First-principles data

Co substituting for Al at the Σ5 (210)[001] symmetric tilt grain boundary in L1_2-Al3Sc, one impurity atom per 1.12 nm²; DFT (PBEsol) (remark: not checked against measurements); segregation energy from a substitutional site in bulk Al3Sc (negative if bound) (most stable site) -1.07 eV